beta-Sn (I41/amd), -1% biaxial strain in the (001) plane | DFT-r2SCAN | density of states within about 0.2 eV of the Fermi level 0.431 states/eV per atom | mean Fermi velocity 13.40 10⁵ m/s | Drude plasma energy (mean over directions) 9.049 eV | Drude plasma energy (in the basal plane) 9.282 eV | Drude plasma energy (along c) 8.564 eV | resistivity times mean free path, ρλ (mean over directions) 8.674 10⁻¹⁶ Ω m²